First-principles data

Within PBEsol ΔSCF on HSE06 geometries, a Si atom (bonded to 1 O at 1.68 Å and 3 Si at 2.36 to 2.38 Å; 1.9 Å from the defect's centre; 2.6 Å into the Si from the interface) at a regular Si-Si bond with added Cl (charge 0; spin moment 1 μB; 1.0 Å into the Si from the interface) in a stack of SiO2-covered Si(001) (model #2) (remark: atoms' shifts narrowly missed their lab check; one small model of the interface; the named bond stays whole, and another breaks; the frozen core made Si's shifts 12% too large in test molecules) is found to have an initial-state part of the Si 2p shift (relative to the same atom without the defect) of -0.04 eV and a final-state (screening) part of the Si 2p shift (relative to the same atom without the defect) of 0.09 eV. Within PBEsol ΔSCF on HSE06 geometries, a Si atom (bonded to 3 Si at 2.35 to 2.39 Å; 2.1 Å from the defect's centre; 0.7 Å into the Si0.5Ge0.5 from the interface) at a Si vacancy (charge -1; spin moment 1 μB; 2.1 Å into the Si0.5Ge0.5 from the interface) in a stack of pseudomorphic Si0.5Ge0.5 on Si(001) (remark: atoms' shifts narrowly missed their lab check; one small model of the interface; the frozen core made Si's shifts 12% too large in test molecules) is found to have an initial-state part of the Si 2p shift (relative to the mean line inside the Si0.5Ge0.5 without the defect) of -0.39 eV.